A surface Ga atom (bonded to 3 O, and to Cl of the adsorbate; 1.1 Å below the adsorbate-free surface's top heavy atom) beside reacted SiCl4 (split into Cl3Si (on O and Zn) and Cl (on Ga)) on InGaZnO4 (amorphous, bare surface) (surface coverage 0.86 nm⁻²) was studied in PBEsol ΔSCF on r²SCAN+rVV10 geometries (remark: its lab check passed, but had no case like this; one small patch, and a learned potential made the glass; its calibration, in a metal, may not carry over; other products may be lower), where its core-level Ga 2p3/2 binding energy (from the vacuum level of the adsorbate-free surface, calibrated to one measured line) equals 1123.45 eV.